DFT results

According to r²SCAN on HSE06 geometries, Ag on Ga's site in zinc-blende GaAs (F-43m) (charge -1, spin 1/2, about C1 symmetry, nucleus: As with 3 Ga at 2.42 to 2.44 Å and 1 Ag at 2.55 Å, with the most spin) (remark: sensitive to the k-mesh; the isotropic part lacks core polarization; in a test radical the isotropic part was over 25% off the all-electron value) has an isotropic part of the ⁷⁵As hyperfine interaction of 134 MHz and a b(⁷⁵As) (anisotropic hf term, A∥ = a + 2b) of 92.3 MHz.